Calculated properties

- free-standing HfO₂ slab (parent phase: antipolar orthorhombic Pbca, orientation: (001), cation layers: 6), indexed on a 10.0 × 5.2 × 5.0 Å cell, bare, doped with 1 Al for Hf and 1 interstitial H per 52 Å² cell, dopants in the middle layers: one-shot HSE06 on r²SCAN+rVV10 orbitals and geometries (remark: not checked against measurements) energy to incorporate Al from α-Al₂O₃ and H₂O while expelling monoclinic HfO₂ 1.161 eV per Al